{"formula": "La4MgGe2", "sg": "Cc", "xc": "DFT-r2SCAN", "EFG Vzz (Mg) [×10²¹ V/m²]": 1.25, "(Vxx − Vyy)/Vzz at the Mg site": 0.80, "magnitude of e²qQ/h at the Mg site [MHz]": 6.02, "maximum magnesium nuclear quadrupole resonance (NQR) frequency [MHz]": 1.64}
{"formula": "Sc5PdAl4", "sg": "P4/mmm", "xc": "DFT-r2SCAN", "partial DOS of Sc 3d states at EF per eV and Sc atom": 0.50, "partial DOS of Pd 4d states at EF per eV and Pd atom": 0.18, "partial DOS of Al 3p states at EF per eV and Al atom": 0.14}
{"formula": "NbCoIrGa", "sg": "F-43m", "xc": "DFT-r2SCAN", "Curie point [K]": 223}
{"formula": "Pa2Os2In", "sg": "P4/mbm", "xc": "DFT-r2SCAN", "absorption cross section per particle volume (C_abs/V) for a small sphere immersed in water, 400 to 700 nm [μm²/μm³]": 10, "absorption cross section per particle volume (C_abs/V) for a small sphere immersed in water, 700 to 1350 nm [μm²/μm³]": 3.1}
{"formula": "Ca2Ni2Ga", "sg": "C2/c", "xc": "DFT-r2SCAN", "worst-axis ρ0λ [×10⁻¹⁶ Ω m²]": 52.5}
{"formula": "Ti2VGe6", "sg": "C222", "xc": "DFT-r2SCAN", "remark": "metallic, and in good metals electrons carry most of the heat", "Wiedemann–Franz electronic thermal conductivity at 300 K [W/m-K]": 32, "Pugh's ductility index (B/G)": 1.25, "longitudinal sound velocity vL [km s⁻¹]": 6.23, "speed of sound (transverse waves) [km s⁻¹]": 3.88, "average sound speed v_avg [km s⁻¹]": 4.27, "ΘD [K]": 512, "minimum lattice thermal conductivity [W/m-K]": 1.3}
{"formula": "BaCaGa2Si2", "sg": "P63/mmc", "xc": "DFT-r2SCAN", "elastic constant C11 [GPa]": 142, "elastic constant C12 [GPa]": 37.3, "elastic constant C13 [GPa]": 22.1, "elastic constant C33 [GPa]": 80.6, "elastic constant C44 [GPa]": 39.3}
{"formula": "C3H12B5NO10", "sg": "P-1", "xc": "DFT-HSE06", "calculated band gap [eV]": 8.00}